Relaxed structures from a DFT study of these cases:
- bis(ethylcyclopentadienyl)ruthenium adsorbed on a full inhibitor layer of diethyl disulfide (bound by Et2S2 → 2 C2H5S*; 2.8 per nm²) on bare TiN(100)
- the reaction Ru(EtCp)2 → C14H17Ru* + H* (by C-H scission, on the surface's metal atoms; Ru(EtCp)2 = bis(ethylcyclopentadienyl)ruthenium) at a full inhibitor layer of diethyl disulfide (bound by Et2S2 → 2 C2H5S*; 2.8 per nm²) on bare TiN(100)
- the reaction [C2H5S]* + Ru(EtCp)2 → EtCp* + [C2H5S]Ru(EtCp) (Ru(EtCp)2 = bis(ethylcyclopentadienyl)ruthenium) at a full inhibitor layer of diethyl disulfide (bound by Et2S2 → 2 C2H5S*; 2.8 per nm²) on bare TiN(100)
- bis(ethylcyclopentadienyl)ruthenium adsorbed on a full inhibitor layer of diethyl disulfide (bound by Et2S2 → 2 C2H5S*; 2.8 per nm²), less one molecule per cell, on bare TiN(100)
- the reaction Ru(EtCp)2 → C14H17Ru* + H* (by C-H scission, on the surface's metal atoms; Ru(EtCp)2 = bis(ethylcyclopentadienyl)ruthenium) at a full inhibitor layer of diethyl disulfide (bound by Et2S2 → 2 C2H5S*; 2.8 per nm²), less one molecule per cell, on bare TiN(100)
- the reaction [C2H5S]* + Ru(EtCp)2 → EtCp* + [C2H5S]Ru(EtCp) (Ru(EtCp)2 = bis(ethylcyclopentadienyl)ruthenium) at a full inhibitor layer of diethyl disulfide (bound by Et2S2 → 2 C2H5S*; 2.8 per nm²), less one molecule per cell, on bare TiN(100)

They can include metastable forms and reference structures, such as a clean host or a free molecule. Learned potentials proposed many of the starting structures, and made any amorphous part.

A slab (C34H68N80RuS10Ti80), relaxed in r2SCAN+rVV10 with the first 80 atoms held:
273
Lattice="13.3585 0 0 0 13.3585 0 0 0 30" pbc="T T F"
N 0 0 6
N 6.679 0 6
Ti 4.676 0.668 6
Ti 11.355 0.668 6
N 2.672 1.336 6
N 9.351 1.336 6
Ti 0.668 2.004 6
Ti 7.347 2.004 6
N 5.343 2.672 6
N 12.023 2.672 6
Ti 3.34 3.34 6
Ti 10.019 3.34 6
N 1.336 4.008 6
N 8.015 4.008 6
Ti 6.011 4.676 6
Ti 12.691 4.676 6
N 4.008 5.343 6
N 10.687 5.343 6
Ti 2.004 6.011 6
Ti 8.683 6.011 6
N 0 6.679 6
N 6.679 6.679 6
Ti 4.676 7.347 6
Ti 11.355 7.347 6
N 2.672 8.015 6
N 9.351 8.015 6
Ti 0.668 8.683 6
Ti 7.347 8.683 6
N 5.343 9.351 6
N 12.023 9.351 6
Ti 3.34 10.019 6
Ti 10.019 10.019 6
N 1.336 10.687 6
N 8.015 10.687 6
Ti 6.011 11.355 6
Ti 12.691 11.355 6
N 4.008 12.023 6
N 10.687 12.023 6
Ti 2.004 12.691 6
Ti 8.683 12.691 6
Ti 0 0 8.112
Ti 6.679 0 8.112
N 4.676 0.668 8.112
N 11.355 0.668 8.112
Ti 2.672 1.336 8.112
Ti 9.351 1.336 8.112
N 0.668 2.004 8.112
N 7.347 2.004 8.112
Ti 5.343 2.672 8.112
Ti 12.023 2.672 8.112
N 3.34 3.34 8.112
N 10.019 3.34 8.112
Ti 1.336 4.008 8.112
Ti 8.015 4.008 8.112
N 6.011 4.676 8.112
N 12.691 4.676 8.112
Ti 4.008 5.343 8.112
Ti 10.687 5.343 8.112
N 2.004 6.011 8.112
N 8.683 6.011 8.112
Ti 0 6.679 8.112
Ti 6.679 6.679 8.112
N 4.676 7.347 8.112
N 11.355 7.347 8.112
Ti 2.672 8.015 8.112
Ti 9.351 8.015 8.112
N 0.668 8.683 8.112
N 7.347 8.683 8.112
Ti 5.343 9.351 8.112
Ti 12.023 9.351 8.112
N 3.34 10.019 8.112
N 10.019 10.019 8.112
Ti 1.336 10.687 8.112
Ti 8.015 10.687 8.112
N 6.011 11.355 8.112
N 12.691 11.355 8.112
Ti 4.008 12.023 8.112
Ti 10.687 12.023 8.112
N 2.004 12.691 8.112
N 8.683 12.691 8.112
Ti 11.347 0.642 10.221
Ti 4.645 0.677 10.215
Ti 0.696 2 10.225
Ti 7.374 1.969 10.22
N 5.346 2.687 10.245
N 12.031 2.661 10.228
Ti 9.993 3.295 10.205
Ti 3.301 3.39 10.222
Ti 6.054 4.713 10.228
Ti 12.751 4.675 10.204
N 10.69 5.329 10.246
Ti 2.011 6.012 10.242
Ti 8.662 6.02 10.236
Ti 4.674 7.34 10.222
Ti 11.33 7.356 10.235
Ti 7.377 8.617 10.226
Ti 0.653 8.683 10.248
N 5.341 9.354 10.239
Ti 10.02 10.013 10.214
Ti 3.292 10.052 10.231
N 8.009 10.683 10.236
Ti 6.001 11.38 10.19
Ti 2.005 12.685 10.243
Ti 8.685 12.735 10.219
N 6.664 0.004 10.25
N 9.358 1.327 10.282
N 2.67 1.352 10.257
N 1.342 4.013 10.273
N 8.021 3.994 10.252
N 4.025 5.354 10.253
N -0.001 6.681 10.269
N 6.68 6.68 10.295
N 2.668 8.027 10.263
N 9.352 8.007 10.286
N 12.012 9.344 10.261
N 1.326 10.687 10.291
Ti 12.708 11.334 10.252
N 4.007 12.035 10.263
N 10.684 12.016 10.26
N 0.003 13.348 10.271
Ti 12.044 2.648 12.196
Ti 5.345 2.675 12.209
Ti 10.687 5.333 12.209
Ti 5.34 9.353 12.202
Ti 8.005 10.682 12.198
N 6.027 11.306 12.23
N 4.637 0.75 12.266
N 11.397 0.686 12.281
N 0.631 2.004 12.309
N 7.313 1.954 12.314
N 10.08 3.315 12.255
N 3.377 3.399 12.284
N 6.074 4.633 12.301
N 12.673 4.631 12.254
N 8.715 5.95 12.307
N 2.055 6.026 12.332
N 11.346 7.271 12.32
N 4.672 7.414 12.281
N 0.606 8.671 12.313
N 7.329 8.716 12.336
N 3.377 10.08 12.304
N 9.958 10.059 12.251
N 12.642 11.316 12.323
Ti 4.038 12.084 12.349
N 2.057 12.719 12.29
N 8.616 12.68 12.292
Ti 2.641 1.422 12.364
Ti 8.032 3.934 12.354
Ti 4.03 5.389 12.352
Ti 0.024 6.622 12.364
Ti 2.636 8.059 12.364
Ti 11.978 9.342 12.361
Ti 10.665 12.075 12.358
Ti 0.038 13.281 12.369
Ti 6.656 13.338 12.355
Ti 9.36 1.332 12.67
Ti 1.34 4.028 12.719
Ti 6.677 6.641 12.667
Ti 9.353 8.022 12.668
Ti 1.362 10.658 12.698
H 10.534 4.219 14.532
S 10.74 9.132 14.549
S 5.578 12.568 14.535
S 2.328 2.658 14.612
S 8.533 2.886 14.608
S 0.279 5.337 14.615
S 4.994 6.071 14.583
S 1.975 8.99 14.589
S 0.923 12.21 14.598
S 10.313 13.237 14.574
S 8.15 7.096 14.66
H 4.742 1.436 14.857
H 4.047 10.166 14.918
H 5.656 3.784 14.959
H 8.535 11.67 14.999
H 6.646 8.932 15.057
H 0.064 2.087 15.188
C 9.904 3.834 15.35
H 2.279 6.498 15.259
H 11.155 6.9 15.329
H 12.176 11.33 15.355
C 5.18 0.687 15.524
C 3.458 9.478 15.534
C 8.938 12.53 15.541
C 5.641 4.684 15.581
H 12.539 7.957 15.566
C 7.441 8.465 15.646
H 8.147 13.282 15.574
C 1.021 2.017 15.714
C 11.457 7.891 15.674
H 4.039 8.562 15.679
H 1.24 0.959 15.836
H 11.214 2.182 15.826
H 9.451 4.709 15.824
H 6.683 4.924 15.807
C 1.59 5.836 15.782
H 8.239 9.201 15.772
C 13.143 11.497 15.831
H 6.124 1.09 15.9
H 2.134 4.92 16.003
H 0.199 10.521 16.098
H 3.273 0.005 16.265
C 10.77 3.05 16.315
H 3.842 4.088 16.619
C 4.218 0.385 16.658
H 11.572 3.694 16.683
H 2.558 11.052 16.711
H 12.527 13.338 16.787
C 4.847 4.439 16.851
H 6.091 7.282 16.852
H 0.69 7.482 16.87
C 3.116 10.127 16.863
H 10.134 11.345 16.897
C 9.373 12.128 16.938
H 0.593 3.723 16.992
C 6.909 7.991 16.987
C 13.009 12.394 17.05
C 0.955 2.699 17.068
C 1.076 6.479 17.056
C 11.03 8.122 17.112
H 4.02 1.293 17.235
H 8.003 1.521 17.239
H 10.195 2.69 17.171
H 9.944 8.066 17.213
H 4.633 12.991 17.332
H 4.034 10.374 17.404
H 5.346 3.675 17.451
H 4.768 5.348 17.453
H 0.285 5.887 17.523
H 11.353 9.103 17.467
H 2.519 9.457 17.486
H 8.515 11.746 17.499
H 0.623 12.612 17.497
H 9.78 12.984 17.481
H 1.932 2.71 17.556
H 7.69 7.504 17.575
H 6.532 8.843 17.559
H 0.265 2.146 17.713
H 8.466 4.116 17.79
H 1.898 6.567 17.773
H 11.471 7.361 17.761
H 12.392 11.905 17.809
C 7.628 2.059 18.095
C 7.884 3.433 18.391
H 10.55 4.841 18.963
C 6.786 1.544 19.126
H 11.446 1.923 19.108
H 12.195 4.22 19.095
H 6.409 0.534 19.192
C 7.208 3.779 19.602
C 11.434 4.818 19.603
H 6.36 5.716 19.695
H 11.823 5.833 19.698
H 10.164 13.042 19.869
C 10.82 1.822 19.982
Ru 8.67 2.196 20.004
H 8.091 5.669 19.951
C 6.528 2.6 20.054
C 7.158 5.151 20.195
C 10.142 0.632 20.385
H 5.921 2.522 20.943
C 10.539 2.852 20.938
C 11.098 4.24 20.971
H 10.384 4.892 21.485
C 9.436 0.914 21.592
H 12.003 4.236 21.592
C 6.926 5.177 21.7
C 9.682 2.278 21.931
H 5.961 4.739 21.961
H 6.936 6.201 22.076
H 8.83 0.219 22.151
H 7.701 4.61 22.217
H 9.303 2.794 22.8

A slab (C34H68N80RuS10Ti80), relaxed in r2SCAN+rVV10 with the first 80 atoms held:
273
Lattice="13.3585 0 0 0 13.3585 0 0 0 30" pbc="T T F"
N 0 0 6
N 6.679 0 6
Ti 4.676 0.668 6
Ti 11.355 0.668 6
N 2.672 1.336 6
N 9.351 1.336 6
Ti 0.668 2.004 6
Ti 7.347 2.004 6
N 5.343 2.672 6
N 12.023 2.672 6
Ti 3.34 3.34 6
Ti 10.019 3.34 6
N 1.336 4.008 6
N 8.015 4.008 6
Ti 6.011 4.676 6
Ti 12.691 4.676 6
N 4.008 5.343 6
N 10.687 5.343 6
Ti 2.004 6.011 6
Ti 8.683 6.011 6
N 0 6.679 6
N 6.679 6.679 6
Ti 4.676 7.347 6
Ti 11.355 7.347 6
N 2.672 8.015 6
N 9.351 8.015 6
Ti 0.668 8.683 6
Ti 7.347 8.683 6
N 5.343 9.351 6
N 12.023 9.351 6
Ti 3.34 10.019 6
Ti 10.019 10.019 6
N 1.336 10.687 6
N 8.015 10.687 6
Ti 6.011 11.355 6
Ti 12.691 11.355 6
N 4.008 12.023 6
N 10.687 12.023 6
Ti 2.004 12.691 6
Ti 8.683 12.691 6
Ti 0 0 8.112
Ti 6.679 0 8.112
N 4.676 0.668 8.112
N 11.355 0.668 8.112
Ti 2.672 1.336 8.112
Ti 9.351 1.336 8.112
N 0.668 2.004 8.112
N 7.347 2.004 8.112
Ti 5.343 2.672 8.112
Ti 12.023 2.672 8.112
N 3.34 3.34 8.112
N 10.019 3.34 8.112
Ti 1.336 4.008 8.112
Ti 8.015 4.008 8.112
N 6.011 4.676 8.112
N 12.691 4.676 8.112
Ti 4.008 5.343 8.112
Ti 10.687 5.343 8.112
N 2.004 6.011 8.112
N 8.683 6.011 8.112
Ti 0 6.679 8.112
Ti 6.679 6.679 8.112
N 4.676 7.347 8.112
N 11.355 7.347 8.112
Ti 2.672 8.015 8.112
Ti 9.351 8.015 8.112
N 0.668 8.683 8.112
N 7.347 8.683 8.112
Ti 5.343 9.351 8.112
Ti 12.023 9.351 8.112
N 3.34 10.019 8.112
N 10.019 10.019 8.112
Ti 1.336 10.687 8.112
Ti 8.015 10.687 8.112
N 6.011 11.355 8.112
N 12.691 11.355 8.112
Ti 4.008 12.023 8.112
Ti 10.687 12.023 8.112
N 2.004 12.691 8.112
N 8.683 12.691 8.112
Ti 11.346 0.643 10.223
Ti 4.647 0.678 10.218
Ti 0.694 1.998 10.227
Ti 7.375 1.968 10.221
N 5.348 2.687 10.246
N 12.031 2.66 10.229
Ti 9.993 3.293 10.205
Ti 3.302 3.389 10.219
Ti 6.057 4.711 10.23
Ti 12.751 4.672 10.202
N 10.691 5.329 10.245
Ti 2.01 6.012 10.238
Ti 8.663 6.02 10.236
Ti 4.674 7.341 10.22
Ti 11.332 7.357 10.233
Ti 7.376 8.619 10.226
Ti 0.653 8.685 10.247
N 5.34 9.355 10.237
Ti 10.021 10.014 10.216
Ti 3.291 10.053 10.231
N 8.01 10.685 10.235
Ti 6.002 11.382 10.188
Ti 2.004 12.684 10.242
Ti 8.685 12.737 10.219
N 6.664 0.005 10.252
N 9.358 1.326 10.279
N 2.671 1.351 10.258
N 1.342 4.012 10.272
N 8.022 3.994 10.258
N 4.025 5.354 10.251
N 0 6.681 10.268
N 6.68 6.68 10.298
N 2.667 8.027 10.261
N 9.352 8.007 10.286
N 12.012 9.345 10.261
N 1.326 10.687 10.292
Ti 12.708 11.334 10.254
N 4.006 12.035 10.264
N 10.684 12.017 10.262
N 0.002 13.348 10.274
Ti 12.038 2.646 12.199
Ti 5.348 2.68 12.211
N 12.672 4.63 12.246
Ti 10.692 5.338 12.205
Ti 5.34 9.356 12.2
Ti 8.006 10.686 12.198
N 6.024 11.308 12.223
N 4.638 0.75 12.276
N 11.394 0.685 12.285
N 0.63 2 12.314
N 7.312 1.957 12.32
N 10.077 3.315 12.253
N 3.378 3.399 12.271
N 6.076 4.631 12.302
Ti 4.019 5.392 12.347
N 8.719 5.949 12.311
N 2.051 6.023 12.33
N 11.349 7.269 12.313
N 4.67 7.418 12.279
N 0.607 8.671 12.312
N 7.327 8.722 12.322
N 3.374 10.079 12.308
N 9.958 10.061 12.252
N 12.646 11.315 12.329
Ti 4.038 12.082 12.348
N 2.059 12.719 12.292
N 8.619 12.683 12.295
Ti 2.646 1.414 12.357
Ti 8.052 3.934 12.358
Ti 0.029 6.62 12.359
Ti 2.637 8.061 12.364
Ti 11.981 9.339 12.359
Ti 10.669 12.076 12.361
Ti 0.039 13.284 12.373
Ti 6.649 13.34 12.365
Ti 6.666 6.638 12.648
Ti 9.347 1.315 12.686
Ti 1.338 4.019 12.715
Ti 9.346 8.02 12.657
Ti 1.362 10.664 12.707
S 10.739 9.104 14.533
S 5.626 12.52 14.538
S 2.376 2.691 14.591
S 8.596 2.809 14.636
H 10.748 3.88 14.571
S 0.242 5.299 14.606
S 4.964 6.049 14.572
S 8.104 7.138 14.644
S 1.973 8.956 14.595
S 0.929 12.222 14.62
S 10.317 13.235 14.596
H 5.318 3.693 14.893
H 4.038 10.14 14.942
H 8.425 11.783 14.912
H 6.618 9.007 14.958
H 4.419 1.095 15.328
H 11.165 6.864 15.279
H 12.158 11.347 15.293
H 0.455 1.455 15.363
C 10.152 3.425 15.373
H 2.263 6.345 15.389
C 5.549 4.583 15.489
C 3.448 9.446 15.55
H 6.165 1.255 15.574
H 6.635 4.653 15.565
H 12.523 7.936 15.58
C 7.398 8.547 15.573
C 8.958 12.487 15.556
C 5.316 0.571 15.665
H 10.707 2.544 15.711
C 11.439 7.852 15.654
H 4.032 8.533 15.697
H 8.205 9.276 15.684
C 1.144 2.164 15.828
C 13.123 11.44 15.789
H 8.253 13.287 15.795
C 1.499 5.725 15.859
H 0.147 10.432 15.97
H 0.575 3.056 16.107
H 1.966 4.773 16.112
H 9.306 5.242 16.199
C 9.955 4.418 16.503
H 10.112 10.964 16.557
H 2.35 0.625 16.743
H 2.542 11.02 16.721
H 3.816 4.489 16.781
H 10.927 4.842 16.776
H 6.018 7.427 16.801
C 9.453 11.795 16.811
C 4.902 4.464 16.856
H 0.621 7.41 16.908
C 6.841 8.132 16.923
C 3.088 10.088 16.878
H 12.594 13.217 16.909
C 1.845 1.55 17.027
C 5.174 0.099 17.103
C 0.933 6.384 17.102
H 9.874 7.974 17.144
C 10.962 8.044 17.082
C 13.002 12.219 17.085
H 4.348 12.753 17.203
H 5.184 3.514 17.317
H 9.153 1.36 17.446
H 2.592 2.235 17.436
H 9.533 3.939 17.387
H 3.998 10.318 17.44
H 8.602 11.402 17.376
H 6.088 12.969 17.446
H 5.22 5.273 17.517
H 0.079 5.827 17.494
H 7.608 7.662 17.542
H 6.465 9.012 17.453
H 11.262 9.02 17.471
H 2.471 9.421 17.484
H 9.999 12.486 17.454
H 0.61 12.321 17.58
H 11.39 7.275 17.731
H 4.986 0.949 17.765
H 1.125 1.317 17.814
H 7.394 3.364 17.799
H 12.326 11.697 17.767
H 1.701 6.411 17.881
H 11.816 3.23 18.209
C 8.464 1.457 18.273
C 7.53 2.522 18.461
H 0.836 3.498 18.881
H 12.307 1.825 19.139
C 12.122 2.902 19.207
C 8.322 0.555 19.374
H 10.128 5.085 19.469
H 8.889 13.01 19.536
C 0.044 3.632 19.621
C 6.803 2.289 19.675
H 4.742 2.798 19.74
H 13.217 4.702 19.728
H 5.833 4.161 19.866
Ru 8.933 2.501 20.118
C 7.3 1.066 20.233
C 5.682 3.131 20.202
C 11.016 3.155 20.182
C 10.151 4.299 20.21
H 0.407 3.262 20.582
H 6.971 0.613 21.156
C 10.722 2.379 21.35
C 9.332 4.225 21.38
H 11.202 1.448 21.617
C 5.534 3.094 21.717
H 8.58 4.941 21.675
H 4.73 3.755 22.045
H 5.297 2.089 22.071
C 9.685 3.032 22.086
H 6.461 3.408 22.199
H 9.242 2.683 23.006

A slab (C30H58N80RuS8Ti80), relaxed in r2SCAN+rVV10 with the first 80 atoms held:
257
Lattice="13.3585 0 0 0 13.3585 0 0 0 30" pbc="T T F"
N 0 0 6
N 6.679 0 6
Ti 4.676 0.668 6
Ti 11.355 0.668 6
N 2.672 1.336 6
N 9.351 1.336 6
Ti 0.668 2.004 6
Ti 7.347 2.004 6
N 5.343 2.672 6
N 12.023 2.672 6
Ti 3.34 3.34 6
Ti 10.019 3.34 6
N 1.336 4.008 6
N 8.015 4.008 6
Ti 6.011 4.676 6
Ti 12.691 4.676 6
N 4.008 5.343 6
N 10.687 5.343 6
Ti 2.004 6.011 6
Ti 8.683 6.011 6
N 0 6.679 6
N 6.679 6.679 6
Ti 4.676 7.347 6
Ti 11.355 7.347 6
N 2.672 8.015 6
N 9.351 8.015 6
Ti 0.668 8.683 6
Ti 7.347 8.683 6
N 5.343 9.351 6
N 12.023 9.351 6
Ti 3.34 10.019 6
Ti 10.019 10.019 6
N 1.336 10.687 6
N 8.015 10.687 6
Ti 6.011 11.355 6
Ti 12.691 11.355 6
N 4.008 12.023 6
N 10.687 12.023 6
Ti 2.004 12.691 6
Ti 8.683 12.691 6
Ti 0 0 8.112
Ti 6.679 0 8.112
N 4.676 0.668 8.112
N 11.355 0.668 8.112
Ti 2.672 1.336 8.112
Ti 9.351 1.336 8.112
N 0.668 2.004 8.112
N 7.347 2.004 8.112
Ti 5.343 2.672 8.112
Ti 12.023 2.672 8.112
N 3.34 3.34 8.112
N 10.019 3.34 8.112
Ti 1.336 4.008 8.112
Ti 8.015 4.008 8.112
N 6.011 4.676 8.112
N 12.691 4.676 8.112
Ti 4.008 5.343 8.112
Ti 10.687 5.343 8.112
N 2.004 6.011 8.112
N 8.683 6.011 8.112
Ti 0 6.679 8.112
Ti 6.679 6.679 8.112
N 4.676 7.347 8.112
N 11.355 7.347 8.112
Ti 2.672 8.015 8.112
Ti 9.351 8.015 8.112
N 0.668 8.683 8.112
N 7.347 8.683 8.112
Ti 5.343 9.351 8.112
Ti 12.023 9.351 8.112
N 3.34 10.019 8.112
N 10.019 10.019 8.112
Ti 1.336 10.687 8.112
Ti 8.015 10.687 8.112
N 6.011 11.355 8.112
N 12.691 11.355 8.112
Ti 4.008 12.023 8.112
Ti 10.687 12.023 8.112
N 2.004 12.691 8.112
N 8.683 12.691 8.112
Ti 4.651 0.67 10.211
Ti 11.322 0.66 10.214
Ti 0.693 1.999 10.194
Ti 7.373 1.969 10.226
N 5.351 2.684 10.244
N 12.027 2.667 10.223
Ti 9.992 3.301 10.203
Ti 3.324 3.375 10.231
Ti 6.051 4.715 10.23
Ti 12.73 4.669 10.227
N 10.692 5.333 10.245
Ti 2.027 6.017 10.237
Ti 8.669 6.015 10.247
N 13.354 6.679 10.247
Ti 4.675 7.336 10.227
Ti 11.311 7.372 10.221
Ti 7.382 8.62 10.232
Ti 0.655 8.688 10.228
N 5.35 9.352 10.239
Ti 3.318 10.035 10.227
Ti 10.024 10.02 10.222
N 8.011 10.686 10.244
Ti 12.685 11.332 10.241
Ti 5.999 11.384 10.201
Ti 8.69 12.73 10.223
N -0.001 13.346 10.243
N 6.668 0.003 10.255
N 2.67 1.346 10.261
N 9.351 1.33 10.284
N 1.345 4.012 10.266
N 8.02 3.994 10.255
N 4.025 5.35 10.257
N 6.682 6.679 10.302
N 2.669 8.024 10.269
N 9.35 8.011 10.29
N 12.013 9.347 10.256
N 1.331 10.687 10.283
N 4.008 12.031 10.269
N 10.683 12.02 10.259
Ti 2.021 12.682 10.263
N 0.617 1.97 12.217
Ti 5.33 2.683 12.214
Ti 12.039 2.667 12.197
Ti 10.713 5.328 12.216
Ti 0.01 6.649 12.236
Ti 5.336 9.357 12.206
Ti 8.012 10.684 12.209
Ti 0.022 13.317 12.232
N 4.629 0.74 12.254
N 11.385 0.699 12.268
N 7.316 1.954 12.315
N 10.083 3.321 12.256
N 3.399 3.381 12.299
N 6.076 4.638 12.296
N 8.719 5.948 12.315
N 11.349 7.279 12.296
N 4.669 7.412 12.294
N 0.6 8.653 12.271
N 7.335 8.722 12.317
N 3.401 10.06 12.283
N 9.972 10.062 12.282
N 6.028 11.312 12.256
N 8.623 12.689 12.308
Ti 2.634 1.379 12.369
Ti 8.042 3.936 12.358
Ti 1.371 3.991 12.38
N 12.699 4.659 12.404
Ti 4.009 5.399 12.372
N 2.007 6.019 12.401
Ti 2.627 8.047 12.383
Ti 11.992 9.359 12.364
Ti 1.361 10.653 12.39
N 12.685 11.35 12.393
Ti 4.027 12.08 12.356
Ti 10.689 12.072 12.369
N 2.007 12.7 12.45
Ti 6.66 13.337 12.371
Ti 6.676 6.638 12.642
Ti 9.355 1.312 12.681
Ti 9.377 8.024 12.659
H 13.084 1.9 14.533
S 2.004 2.682 14.558
S 8.514 2.873 14.6
S 4.915 5.991 14.604
S 8.124 7.164 14.636
S 10.89 9.044 14.582
S 1.857 9.141 14.557
S 5.609 12.691 14.582
S 10.393 13.192 14.597
H 5.896 3.812 14.698
H 10.739 3.782 14.729
H 4.599 1.504 14.752
H 6.8 9.153 14.902
H 4.139 9.845 14.88
H 8.33 12.009 14.922
H 11.54 6.774 14.983
C 0.493 2.002 15.316
H 1.099 13.278 15.3
C 5.268 0.93 15.404
C 9.888 3.752 15.424
C 5.367 4.429 15.432
H 6.22 1.463 15.466
H 9.55 4.781 15.58
C 11.621 7.698 15.57
C 7.487 8.609 15.56
C 3.3 9.624 15.553
C 9.164 12.272 15.582
H 4.427 3.929 15.679
H 1.915 6.346 15.653
H 12.684 7.92 15.701
H 8.353 9.253 15.732
H 2.805 11.702 15.795
H 9.661 11.348 15.885
C 0.704 0.664 15.999
H 0.136 2.752 16.023
H 3.577 8.746 16.144
H 12.805 5.467 16.322
H 13.115 0.286 16.392
H 7.193 5.087 16.383
C 3.004 10.83 16.422
H 8.189 0.629 16.47
C 1.67 5.678 16.467
H 10.667 2.091 16.57
H 3.684 0.276 16.724
C 10.295 3.104 16.735
C 6.249 4.61 16.654
H 5.935 7.611 16.69
H 1.414 0.755 16.822
C 4.641 0.795 16.778
C 0.367 5.226 16.83
H 9.878 7.263 16.775
C 8.649 13.048 16.78
C 10.921 7.552 16.911
C 6.806 8.242 16.866
H 6.475 3.634 17.094
H 2.128 10.66 17.051
H 3.858 11.068 17.061
H 4.46 1.788 17.201
H 11.083 3.693 17.211
H 7.898 12.456 17.308
H 9.447 3.051 17.42
C 2.599 5.096 17.381
H 5.768 5.228 17.415
H 3.662 5.267 17.378
H 6.476 9.154 17.371
H 5.294 0.243 17.457
H 11.423 6.795 17.52
H 7.489 7.71 17.532
H 10.947 8.495 17.462
H 9.458 13.279 17.476
H 0.104 8.989 17.915
C 0.498 4.366 17.965
C 1.883 4.27 18.307
H 2.748 8.843 18.426
H 13.055 3.846 18.469
Ru 1.221 6.353 18.495
C 0.565 8.422 18.71
H 2.537 2.371 18.972
C 1.965 8.345 18.976
H 4.567 3.806 19.096
C 2.454 3.39 19.374
H 12.18 7.478 19.747
C 13.248 7.616 19.678
C 3.816 3.834 19.888
C 2.148 7.491 20.104
H 1.74 3.33 20.201
H 3.77 4.857 20.266
C 0.867 7.031 20.547
H 3.094 7.238 20.56
H 4.161 3.183 20.692
H 12.801 4.65 20.769
C 12.741 5.294 21.648
H 11.834 5.894 21.56
C 0.623 6.173 21.748
H 1.508 5.55 21.913
H 12.636 4.667 22.534
H 0.539 6.819 22.631
